Simulation summary

1. amorphous Al2O3 with 7.2 F per nm², C atom (in C2H6In; bonded to 3 H and In; one of 2 alike) of reacted InMe3 (split into C2H6In (on F) and CH3 (on Al)), coverage 0.90 per nm²: HSE06 ΔSCF on r²SCAN+rVV10 geometries (remark: not checked against measurements; one small patch, and a learned potential made the glass; the surface is metastable, as it has a lower form; other products may be lower) core-level C 1s binding-energy shift (relative to C bonded to 3 H and In in gaseous InMe3) 1.69 eV
2. clean Mo(110), C atom (in C5H13O2Si; bonded to 3 H and C) of reacted Si(nPr)(OMe)3 (split into C5H13O2Si (on Mo) and CH3O (on Mo)), at a coverage of 0.65/nm²: r²SCAN ΔSCF on r²SCAN+rVV10 geometries (remark: not checked against measurements; other products may be lower) core-level C 1s binding-energy shift (relative to C bonded to 3 H and C in gaseous Si(nPr)(OMe)3, after adding the adsorbate-free surface's work function) -0.90 eV, initial-state part of the C 1s shift (relative to C bonded to 3 H and C in gaseous Si(nPr)(OMe)3, after adding the adsorbate-free surface's work function) 1.04 eV, final-state (screening) part of the C 1s shift (relative to C bonded to 3 H and C in gaseous Si(nPr)(OMe)3, after adding the adsorbate-free surface's work function) -1.94 eV
3. 4H-silicon carbide [P63mc], C_Si-H_i pair, 4H polytype, charge +1, on the Si site with 4 C at 1.88 to 1.89 Å, atom: C with 3 C at 1.53 to 1.54 Å, part of the defect: PBEsol ΔSCF on r²SCAN geometries (remark: such values missed their lab check; less sure, as charge may have moved towards the hole) core-level C 1s binding-energy shift (relative to the mean over C's sites in the perfect crystal) 3.51 eV
4. am-SiO2 with a surface OH concentration of 4.1 per nm², C atom (in a molecule with no bond to the surface; bonded to 2 H, C and Ga; one of 3 alike) of intact adsorbed GaEt3, at a coverage of 0.69/nm²: PBEsol ΔSCF on r²SCAN+rVV10 geometries (remark: not checked against measurements; one small patch, and a learned potential made the glass; the surface is metastable, as it has a lower form) core-level C 1s binding-energy shift (relative to C bonded to 2 H, C and Ga in gaseous GaEt3) -1.33 eV
5. bare Si0.5Ge0.5(100) slab with surface dimers buckled in a p(2 × 2) pattern, C atom (in C4H12NSi; bonded to 3 H and N; one of 2 alike) of reacted SiMe2(NMe2)2 (split into C4H12NSi (on Ge and Si) and C2H6N (on Si)), at a coverage of 0.82/nm²: r²SCAN ΔSCF on r²SCAN+rVV10 geometries (remark: not checked against measurements; one random arrangement of the alloy; other products may be lower) core-level C 1s binding-energy shift (relative to C bonded to 3 H and N in gaseous SiMe2(NMe2)2) -0.04 eV, initial-state part of the C 1s shift (relative to C bonded to 3 H and N in gaseous SiMe2(NMe2)2) 1.98 eV, final-state (screening) part of the C 1s shift (relative to C bonded to 3 H and N in gaseous SiMe2(NMe2)2) -2.02 eV
6. (2×1)-reconstructed Si(100) surface with each dimer atom capped by one Cl, C atom (bonded to H and 2 N) of intact adsorbed imidazole, at a coverage of 0.85/nm²: PBEsol ΔSCF on r²SCAN+rVV10 geometries (remark: not checked against measurements; a bond of the surface opens; less sure, as electrons probably drifted into a level that the hole pulls down) core-level C 1s binding-energy shift (relative to C bonded to H and 2 N in gaseous imidazole) 0.65 eV
7. Ru(0001) with one hcp-bound O atom per four top-layer Ru atoms (2×2 periodicity), C atom (bonded to O and Ru, and to 3 Ru of the surface; one of 3 alike) of intact adsorbed tricarbonyl(2,3-dimethylbutadiene)ruthenium, at a coverage of 0.99/nm²: r²SCAN ΔSCF on r²SCAN+rVV10 geometries (remark: not checked against measurements; at best metastable, as a reacted form is lower) core-level C 1s binding-energy shift (relative to C bonded to O and Ru in gaseous Ru(dmbd)(CO)3, after adding the adsorbate-free surface's work function) -2.34 eV, initial-state part of the C 1s shift (relative to C bonded to O and Ru in gaseous Ru(dmbd)(CO)3, after adding the adsorbate-free surface's work function) 0.80 eV, final-state (screening) part of the C 1s shift (relative to C bonded to O and Ru in gaseous Ru(dmbd)(CO)3, after adding the adsorbate-free surface's work function) -3.14 eV
8. clean MgO(100), C atom (bonded to H and 2 C) of intact adsorbed acetylacetone (enol), at a coverage of 0.71/nm²: r²SCAN ΔSCF on r²SCAN+rVV10 geometries (remark: not checked against measurements; at best metastable, as a reacted form is lower; less sure, as electrons probably drifted into a level that the hole pulls down) core-level C 1s binding-energy shift (relative to C bonded to H and 2 C in gaseous Hacac) -0.16 eV, final-state (screening) part of the C 1s shift (relative to C bonded to H and 2 C in gaseous Hacac) -0.95 eV
9. am-HfO2 with a surface OH concentration of 6.7 per nm², C atom (bonded to 2 H and 2 C; one of 2 alike) of intact adsorbed trimethyl(pyrrolidino)silane, at a coverage of 0.84/nm²: HSE06 ΔSCF on r²SCAN+rVV10 geometries (remark: not checked against measurements; one small patch, and a learned potential made the glass) core-level C 1s binding-energy shift (relative to C bonded to 2 H and 2 C in gaseous SiMe3(NC4H8)) -0.85 eV
10. β-Si3N4 (0001) surface without adsorbates, C atom (in CH3O; bonded to 3 H and O) of reacted MeOH (split into CH3O (on Si) and H (on N)), at a coverage of 0.67/nm²: HSE06 ΔSCF on r²SCAN+rVV10 geometries (remark: not checked against measurements; the surface is metastable, as it has a lower form; other products may be lower) core-level C 1s binding-energy shift (relative to C bonded to 3 H and O in gaseous MeOH) -1.15 eV
11. clean NiAl(110), C atom (bonded to 3 F and C; one of 2 alike) of intact adsorbed hexafluoroacetylacetone (enol), at a coverage of 1.08/nm²: RPBE ΔSCF on r²SCAN+rVV10 geometries (remark: not checked against measurements) core-level C 1s binding-energy shift (relative to C bonded to 3 F and C in gaseous Hhfac, 1.34, 1.34, 1.34 and 1.52 Å from its heavy neighbours, after adding the adsorbate-free surface's work function) -2.74 eV
12. bare W(110), C atom (in C2H5Al; bonded to 2 H, C and Al) of reacted AlEt3 (split into C2H5Al (on W) and 2 × C2H5 (on W)), coverage 0.88 per nm²: PBEsol ΔSCF on r²SCAN+rVV10 geometries (remark: not checked against measurements; other products may be lower; a charge-transfer final state, so the main line may lie higher) core-level C 1s binding-energy shift (relative to C bonded to 2 H, C and Al in gaseous AlEt3, after adding the adsorbate-free surface's work function) -0.74 eV
13. clean RuAl(110), C atom (in C2H6Al; bonded to 3 H and Al) of reacted AlHMe2 (split into C2H6Al (on Ru) and H (on Ru)), at a coverage of 1.00/nm²: r²SCAN ΔSCF on r²SCAN+rVV10 geometries (remark: not checked against measurements; other products may be lower) core-level C 1s binding-energy shift (relative to C bonded to 3 H and Al in gaseous AlHMe2, after adding the adsorbate-free surface's work function) -1.46 eV, initial-state part of the C 1s shift (relative to C bonded to 3 H and Al in gaseous AlHMe2, after adding the adsorbate-free surface's work function) 0.50 eV, final-state (screening) part of the C 1s shift (relative to C bonded to 3 H and Al in gaseous AlHMe2, after adding the adsorbate-free surface's work function) -1.96 eV
14. clean Cu(111), C atom (in C5H5; bonded to H and 2 C, and to Cu of the surface; one of 4 alike) of reacted MgCp2 (split into C5H5Mg (on Cu) and C5H5 (on Cu)), at a coverage of 1.14/nm²: RPBE ΔSCF on r²SCAN+rVV10 geometries (remark: not checked against measurements; other products may be lower) core-level C 1s binding-energy shift (relative to C bonded to H, 2 C and Mg in gaseous MgCp2, after adding the adsorbate-free surface's work function) -1.19 eV
15. bare a-InGaZnO4, C atom (bonded to 3 H and C; one of 2 alike) of intact adsorbed ZnEt2, at a coverage of 0.86/nm²: PBEsol ΔSCF on r²SCAN+rVV10 geometries (remark: not checked against measurements; one small patch, and a learned potential made the glass; at best metastable, as a reacted form is lower) core-level C 1s binding-energy shift (relative to C bonded to 3 H and C in gaseous ZnEt2) -0.34 eV
16. (2×1)-reconstructed Ge(100) surface with one Ge–OH and one Ge–H per dimer, all Ge–OH on the same side of the row, C atom (in C3H9Si; bonded to 3 H and Si; one of 3 alike) of the adsorbed product of the step O-H* + SiMe3(NMe2) → O-SiMe3* + HNMe2, at a coverage of 0.78/nm²: HSE06 ΔSCF on r²SCAN+rVV10 geometries (remark: not checked against measurements; the product may have lower forms) core-level C 1s binding-energy shift (relative to C bonded to 3 H and Si in gaseous SiMe3(NMe2)) -1.17 eV